Computed values

Measurements on PbMoO4 (I41/a) at ambient pressure find a thermal conductivity of 1.5 W/(m K) (same along a and c) and a thermal conductivity of 1.5 W/(m K) (along c). Measurements on PbMoO4 (scheelite, I41/a) at ambient pressure find a thermal conductivity of 1.5 W/(m K) (single crystal, 298 K). According to PET-OMAD-S (machine-learned potential), scheelite-type PbMoO4 (at 6 GPa) has a lattice thermal conductivity at 300 K, averaged over x, y and z of 2.240 W m-1 K-1, a basal-plane (⊥ c) lattice thermal conductivity at T = 300 K of 2.345 W m-1 K-1, a lattice thermal conductivity in the c direction at 300 K of 2.030 W m-1 K-1 and an average lattice thermal conductivity of the isotopically pure crystal at 300 K of 2.248 W m-1 K-1.